DFT results

1. trigonal VHf2S2Se4 [P-3m1]: HSE06+D3(BJ) volume 21.4 Å³ per atom